Simulation summary

PbWF₆ (space group R3̄) by PET-OMat-S (machine-learned potential) (remark: doubtful: it relaxed to a cell whose proportions differ from the given one's by over 8%; without LO-TO splitting) → highest-frequency Γ mode without LO–TO splitting 555 cm-1
HfV₃C₃Si (space group R3m) by MACE-MPA-0 (machine-learned potential) (remark: without LO-TO splitting) → highest-frequency Γ mode without LO–TO splitting 602 cm-1
TaNi₆Sb (space group P4/mmm) by TM → formation energy from the elements -0.3 eV per atom
ZrPtS₄ (space group P2/m), uniaxial strain ∥ [001]: -1% by rSCAN → electron band mass 0.45 m_0